Simulation summary

Crystal, Case, Theory, Remark, C_Q(¹¹⁵In) [MHz]
amorphous InGaZnO4 generated with a cooling rate of 270 K/ps, "In atom (bonded to 5 O; 2.42 Å from the defect) at interstitial H (charge +1; as a hydroxyl; nearest metals In at 2.4 Å, In at 2.6 Å, Zn at 2.8 Å, Zn at 2.8 Å and Ga at 2.8 Å)", HSE06 on r²SCAN geometries, "such values missed their lab check, which had only other elements; a learned potential made the glass", -268